intermetallic Ag3Zn8 (C2/m, monoclinic) / DFT (r2SCAN) / states at the Fermi level 0.21 per eV per atom
intermetallic La2PdAl (R3m, rhombohedral) / DFT (r2SCAN) / unscreened plasma energy of free electrons 3.68 eV / least unscreened plasma energy over polarisations 3.31 eV / lowest plasmon 10.87 eV / plasmonic quality −ε1/ε2 at 633 nm 0.24 / sunlight absorbed by an opaque piece 40 % / daylight through a 10 nm film 25 %
Cu2Au4Zn5 (P2/m) / DFT (r2SCAN) / elastic constant (C44) 41.8 GPa / elastic constant (C55) 34.5 GPa / elastic constant (C66) 41.1 GPa / elastic constant (C15) -1.4 GPa / elastic constant (C25) 2.6 GPa / elastic constant (C35) 1.1 GPa
intermetallic NiPt6Cu2 (Fmmm, orthorhombic) / DFT (r2SCAN) / mean Bader basin volume (Ni) 9.9 Å³ / mean Bader basin volume (Pt) 16.1 Å³ / mean Bader basin volume (Cu) 9.9 Å³
Sr7Ca3 (C2/m) / DFT (r2SCAN) / elastic constant (C46) 0.0 GPa
calcium palladium antimonide Ca2Pd3Sb2 (C2/m, monoclinic) / DFT (r2SCAN) / volume 21.8 Å³ per atom
intermetallic ErMgSn (I4/mmm, tetragonal), 119Sn Mössbauer resonance / DFT (r2SCAN) / isomer shift against CaSnO3 or SnO2 (Sn) 1.81 mm/s / quadrupole splitting (Sn) -0.54 mm/s / field gradient Vzz (Sn) 6.49 ×10²¹ V/m² / field gradient's asymmetry (Sn) 0.00
intermetallic Ti2Ir3Zn (P4/mmm, tetragonal) / DFT (r2SCAN) / electrons per atom (filled shells, Ti 3d) 2.8 / band centre from the Fermi level (filled shells, Ti 3d) -3.20 eV / electrons per atom (filled shells, Ir 5d) 8.1 / band centre from the Fermi level (filled shells, Ir 5d) -3.46 eV / electrons per atom (filled shells, Zn 3d) 10 / band centre from the Fermi level (filled shells, Zn 3d) -7.39 eV